Within diffusion Monte Carlo on cohesion (with LDA's fixed nodes), antifluorite rubidium selenide (Fm-3m, no. 225) is found to have a cohesive energy by diffusion Monte Carlo of 2.67 eV per atom. In experiments on it, the cohesive energy is 2.78 eV per atom (heats of formation).
CaBeAsF (P4/nmm, no. 129) was studied in an optimally tuned hybrid (PBE-based), where its tuned share of exact exchange at short range equals 28.2 % and its spread of the Wannier function that it's tuned on equals 2.91 Å².
Ti8RhCu3 (P4/mmm, no. 123) was studied in PBEsol+DMFT at 600 K with a fixed double counting, where its magnetic ions' share of the states at the poorer edge of the gap by DMFT, taken as 0 if there is no gap or a wide band sets it equals 0.00 %.
Within r2SCAN meta-GGA, Tb2Dy3S6 (C2/m, no. 12) is found to have a volume of 23 Å³/atom.
Within DFT (PBEsol), SrLaAu3 (Cmcm, no. 63) is found to have a shear modulus of 20 GPa and a Young's modulus of 55 GPa.
Ti4VGe3 (P-31m, no. 162) (double counting: fixed, bands: r2scan, kelvin: 600) was studied in r2SCAN+DMFT at 600 K with a fixed double counting, where its magnetic ions' share of the states at the poorer edge of the gap by DMFT, taken as 0 if there is no gap or a wide band sets it equals 0.00 %.
Within r2SCAN meta-GGA, the (111) surface of OsGa2 (Fddd) is found to have a work function of 4.6 eV.
Sr3AlN3 (P6_3/m, no. 176) was studied in r2SCAN meta-GGA, where its bulk modulus equals 63 GPa.
Within HSE06 hybrid DFT, Ag2CdSiSe3S (P1) is found to have a theoretical least direct gap of 2.04 eV and a theoretical band gap with spin-orbit coupling of 1.87 eV.
silicon phosphide (R3m, no. 160) was studied in r2SCAN meta-GGA, where its bulk modulus equals 32 GPa.
Within r2SCAN meta-GGA, TaMn2Al5 (I4/mmm, no. 139) is found to have a shear modulus of 96 GPa and a Young's modulus of 224 GPa.
PbGa2O4 (Ama2) was studied in r2SCAN meta-GGA, where its bulk modulus equals 67 GPa.
YCuAl (P-62m) was studied in r2SCAN meta-GGA, where its density equals 5.22 g/cm³, its energy above competing phases equals -49 meV/atom, its cohesive energy equals 4.36 eV/atom and its states at Fermi level equals 0.60 per eV per atom.
Ba2CaMgAl2F14 (C2/c) was studied in G0W0@r2SCAN, before the exciton, where its theoretical band gap by G0W0, before the exciton equals 12.20 eV.
The (010) surface of Zr3S (Cmcm) was studied in r2SCAN meta-GGA, where its surface energy equals 1.4 J/m2.
ScFe4Si2 (Pnnm, no. 58) was studied in r2SCAN meta-GGA, where its bulk modulus equals 139 GPa.